First-principles data

monoclinic Tl₂AgSbCl₆ [P2₁/c] by r2SCAN+rVV10 -> number of electrons in occupied 6s states per Tl atom 2.0, centroid of the occupied Tl 6s PDOS (E_VBM = 0) -4.11 eV, number of electrons in occupied 6p states per Tl atom 0.7, number of electrons in occupied 4d states per Ag atom 9.9, centroid of the occupied Ag 4d PDOS (E_VBM = 0) -2.57 eV, number of electrons in occupied 5s states per Sb atom 2.0
Mn3Co4Ga [I4/mmm] by DFT-r2SCAN -> number of electrons in occupied 3d states per Mn atom 5.8, Mn 3d-band center vs. EF (occupied states) -2.18 eV, number of electrons in occupied 3d states per Co atom 7.9, Co 3d-band center vs. EF (occupied states) -1.78 eV, number of electrons in occupied 4s states per Ga atom 1.3, Ga 4s-band center vs. EF (occupied states) -7.41 eV